Calculated properties

compound  case  functional  remark  quadrupole coupling C_Q of ¹⁷O [MHz]
low-density a-InGaZnO4 model with ρ = 5.53 g·cm⁻³  O atom (bonded to 2 Ga and 1 Zn; 3.60 Å from the defect) at an O vacancy (charge 0; the missing O was bonded to 1 Ga and 2 Zn; nearest metals Zn at 1.7 Å, Ga at 1.9 Å, Zn at 2.5 Å, Zn at 3.3 Å and Ga at 3.8 Å)  HSE06 on r²SCAN geometries  such values missed their lab check; a learned potential made the glass; it may ionize in a larger cell  5.14